Computed values

a three-N-backbonded Si dangling bond plus CH3 near the interface between Si3N4 and the polar faces of GaN (a-Si3N4/GaN(000-1) N-face, interface 2, 1.0 Å into the a-Si3N4) was studied in HSE06 (remark: one site in one model; shallow levels aren't counted; a lower structure may be missing), where its q (E_VBM ≤ E_F ≤ E_CBM, GaN) equals 0.00 e.